C11b Ti₂Pd, molybdenum dopant on a titanium site, site fraction 1/18
functional: HSE
density of states within about 0.4 eV of the Fermi level: 0.507 states/eV per atom

Sc-Hf-In compound ScHf₄In₅ (P4/mmm, tetragonal)
functional: SG4
density of states within about 0.4 eV of the Fermi level: 0.716 states/eV per atom

titanium arsenide Ti₅As₃ (P6₃/mcm, hexagonal)
functional: r²SCAN
density of states within about 0.4 eV of the Fermi level: 0.844 states/eV per atom

HfZrCS (P63mc)
functional: HSE
density of states within about 0.4 eV of the Fermi level: 0.175 states/eV per atom

Ti-Cu-Al compound TiCu₃Al₂ (P6₃/mmc, hexagonal), neutral missing titanium atom, 48-atom supercell
functional: GGA-PBEsol
density of states within about 0.4 eV of the Fermi level: 0.472 states/eV per atom

NbW₃S₄Te₄ (Pm, monoclinic), selenium dopant on a sulfur site (site 2 of 4), site fraction 1/8
functional: MGGAC
density of states within about 0.4 eV of the Fermi level: 0.327 states/eV per atom

La-Cu-Ga compound LaCuGa (P31m, trigonal), platinum dopant on a copper site (next to 3 Ga and 6 La), site fraction 1/18
functional: vdW-DF3-opt1
density of states within about 0.4 eV of the Fermi level: 0.601 states/eV per atom

magnesium nickel arsenide MgNi₄As₂ (P4₂/mnm, tetragonal), neutral missing arsenic atom, 28-atom supercell
functional: rSCAN
density of states within about 0.4 eV of the Fermi level: 0.609 states/eV per atom

Mg-Pd-Au-Bi compound Mg₂Pd₄AuBi (R-3m, rhombohedral)
functional: HSE
density of states within about 0.4 eV of the Fermi level: 0.299 states/eV per atom

titanium gallium carbide Ti₆Ga₂C (Fm-3m, cubic)
functional: mBEEF
density of states within about 0.4 eV of the Fermi level: 0.915 states/eV per atom
spin polarisation near the Fermi level: -11.99 %
largest spin moment on one atom: 0.410 μB

Zr-Ir compound ZrIr (P2₁/m, monoclinic), neutral iridium antisite on the zirconium site (14-fold site), 32-atom supercell
functional: HISS
density of states within about 0.4 eV of the Fermi level: 0.392 states/eV per atom

calcium gold aluminum germanide CaAuAlGe (R3m, rhombohedral)
functional: r²SCAN-L
density of states within about 0.4 eV of the Fermi level: 0.284 states/eV per atom